DFT results

Task: estimate the DFT-r2SCAN result for Re1 Rh3 W2 in P2<sub>1</sub>/m.
Answer: formation energy -0.2 eV/atom

Task: estimate the r²SCAN+rVV10 result for Cd8 K16 Te15 in P1.
Answer: formation energy -1.0 eV/atom